First-principles data

compound	space group	functional	band gap temperature coefficient near 300 K at fixed lattice (r2SCAN phonons) [meV/K]
KLiAgSbS4	I-4	r²SCAN	-0.938